First-principles data

We ran phonons at Γ and the response to a field (r²SCAN) on hexagonal cadmium telluride (temperature: 900, bands: hse06, carriers: electrons, doping: 19) and found that its static permittivity, as AMSET was given it is 10.4 and its polar phonon's effective energy is 20 meV. We ran DFT-r2SCAN on the (11-20) face of trigonal Be3Ni2Si (P3m1, no. 156) (spin polarization neglected) and found that its surface energy is 1.8 J/m2. When orthorhombic Ga5InN6 (Pmc21, no. 26) is calculated with DFT-r2SCAN, the net magnetic moment is 0.0 μB/atom. We ran DFT-r2SCAN on hexagonal MoWN4 (P-6m2, no. 187) and found that its formation energy is -0.4 eV/atom. We ran r²SCAN+rVV10 on tetragonal germanium ditelluride (GeTe2) (I-42d, no. 122) and found that its bulk modulus is 16 GPa. We ran DFT-r2SCAN on the (3-1-21) face of rhombohedral Ga2BP3N8 (R3, no. 146) (remark: may be polar) and found that its surface energy is 1.9 J/m2. When tetragonal CrSr2BaO5 (I4/mcm, no. 140) (temperature: 600) is calculated with Boltzmann equation in PET-OMat, on a structure that the potential relaxed and DFT didn't, the mean width of the phonons, as a share of their frequency, at 600 K by the Boltzmann equation in a learned potential is 19.50 %. When orthorhombic MnGe7O16 (Cmmm, no. 65) (temperature: 300) is calculated with Boltzmann equation in r²SCAN (remark: without scattering by spins), the mean lattice thermal conductivity in r2SCAN at 300 K is 38.4 W/(m K), the lattice thermal conductivity in its worst direction at 300 K by the Boltzmann equation in r2SCAN is 33.76 W/(m K) and the ratio of the best direction's lattice thermal conductivity to the worst's at 300 K by the Boltzmann equation in r2SCAN is 1.36.